gaseous Co(SiHCl2)Cl by ωB97M-V//ωB97X-D3(BJ) (remark: a ground state's spin is unsure) -> quartet-to-doublet spin-state energy difference, E$_{doublet}$ − E$_{quartet}$ 20.5 kJ/mol